Computed values

- monoclinic ZrO2 (space group P21/c), silicon-silicon pair (Si_Zr–Si_Zr), in the q = 0 charge state: r²SCAN (remark: such values missed their lab check, which had only other elements) initial-state Zr 3d core-level shift ΔE_B with respect to the perfect crystal for the atom at 3.1 Å from the defect centre 0.26 eV, initial-state Zr 3d core-level shift ΔE_B with respect to the perfect crystal for the atom at 4.0 Å from the defect centre -0.07 eV, initial-state Zr 3d core-level shift ΔE_B with respect to the perfect crystal for the atom at 5.4 Å from the defect centre 0.46 eV